Calculated properties

[r²SCAN] In2RhLa8 (C2/m): La 5d PDOS at EF (states/eV/La atom) = 0.99, La 4f PDOS at EF (states/eV/La atom) = 0.12, Rh 4d PDOS at EF (states/eV/Rh atom) = 0.35, In 5s PDOS at EF (states/eV/In atom) = 0.020, In 5p PDOS at EF (states/eV/In atom) = 0.23
[r²SCAN] RhNiIO6 (P-31c): electron DOS mass mde = 4.5 m_0, electron effective density of states (Nc) at 300 K = 2.4e+20 cm⁻³, gap to the next-higher conduction band in the same spin channel = 0.22 eV, effective mass of a hole (m*h) = 4.4 m_0, hole density-of-states effective mass = 13 m_0, Nv at 300 K = 1.2e+21 cm⁻³
[r²SCAN+rVV10] PaLaK2Te4 (P2/m): magnetization M = 0.00 μ_B/atom
[r²SCAN] Bi2VTi4 (I4/mcm): closest Ti–V contact distance = 2.57 Å, closest Ti–Bi contact distance = 2.91 Å
[r²SCAN] CaAgSn2 (Cmcm): total DOS at the Fermi energy calculated with SOC = 0.35 per eV per atom
[r²SCAN+rVV10] C10H12Br2O4 (P2_1/c): calculated VBM–CBM gap = 2.77 eV
[r²SCAN] PdNi6Co (P4/mmm): resistivity–mean free path product along the worst axis = 8.02 ×10⁻¹⁶ Ω m², current spin polarization = 48 %
[r²SCAN] CaMg7 (P-6m2): resistivity–mean free path product along the worst axis = 18.5 ×10⁻¹⁶ Ω m²
[r²SCAN] Ti2ScYGe2 (P4mm): volume scaling exponent of the magnetic moment = 0.46, B = 96.6 GPa
[HSE] TlV2(P2O7)2 (P-1): maximum absolute site-projected moment within V spheres = 1.55 μ_B
[r²SCAN] CuS3Br (Pmna): volume = 22.7 Å³/atom
[r²SCAN] LiNiN (Pmc21): Pugh's ductility index (B/G) = 2.00, longitudinal wave velocity = 5.66 km/s, vt = 3.10 km/s, average sound velocity = 3.46 km/s, Debye temperature = 441 K, minimum phonon thermal conductivity = 1.2 W/(m K)
[r²SCAN] Sn5In2Ba2 (P4/mmm): ε2^inter(0.5 eV) = 62, ε2^inter(0.75 eV) = 66, ε2^inter(1 eV) = 48, ε2^inter(1.25 eV) = 40, ε2^inter(1.5 eV) = 31, ε2^inter(2 eV) = 17
[r²SCAN] Ir3TmB2 (P6/mmm): ratio of absorption cross-section to particle volume for a small sphere suspended in water at wavelengths of 400 to 700 nm = 15 μm²/μm³, ratio of absorption cross-section to particle volume for a small sphere suspended in water at wavelengths of 700 to 1350 nm = 4.8 μm²/μm³
[r²SCAN] Zn2InSn2 (P4/mbm): ε2^inter(3 eV) = 6.3, ε2^inter(5 eV) = 1.3
[r²SCAN+rVV10] SrAgTe2 (I4/mmm): D(EF) = 0.11 per eV per atom
[r²SCAN] U3CdNa4N8 (R-3m): zz component of the Cd electric-field-gradient tensor in its principal axis system = 9.16 ×10²¹ V/m², (Vxx − Vyy)/Vzz at the Cd site = 0.00, zz component of the U electric-field-gradient tensor in its principal axis system = -71.0 ×10²¹ V/m², (Vxx − Vyy)/Vzz at the U site = 0.90
[r²SCAN] CuYbSb2 (P4/nmm): ε2^inter(3 eV) = 11, ε2^inter(5 eV) = 7.8
[r²SCAN] PtCo2CaSi2 (Imma): ratio of absorption cross-section to particle volume for a small sphere suspended in water at wavelengths of 400 to 700 nm = 17 μm²/μm³, ratio of absorption cross-section to particle volume for a small sphere suspended in water at wavelengths of 700 to 1350 nm = 5.6 μm²/μm³
[r²SCAN] KSi2O3N (P6_322): volume = 13.8 Å³/atom
[r²SCAN] PtRhRu (Imm2): resistivity–mean free path product along the worst axis = 6.08 ×10⁻¹⁶ Ω m²
[r²SCAN] PtZn2In (P63/mmc): zz component of the Zn electric-field-gradient tensor in its principal axis system = -5.17 ×10²¹ V/m², (Vxx − Vyy)/Vzz at the Zn site = 0.00, abs(CQ) for Zn = 15.3 MHz, highest Zn NQR frequency = 4.58 MHz, zz component of the In electric-field-gradient tensor in its principal axis system = 31.6 ×10²¹ V/m², (Vxx − Vyy)/Vzz at the In site = 0.00
[r²SCAN] La3Te4O10Cl5 (P-1): average net Bader charge per La atom = 2.22 e, average net Bader charge per Te atom = 2.40 e, average net Bader charge per Cl atom = -0.75 e, average net Bader charge per O atom = -1.25 e
[r²SCAN] Y2RuIrGa4 (Amm2): reflectivity for light of wavelength 450 nm = 47 %, reflectivity for light of wavelength 550 nm = 53 %, reflectivity for light of wavelength 633 nm = 53 %, reflectivity for light of wavelength 650 nm = 52 %